Computed values

When TiCuGaGe(111) (space group Pmmm, No. 47) is calculated with r2SCAN meta-GGA, the work function is 4.5 eV.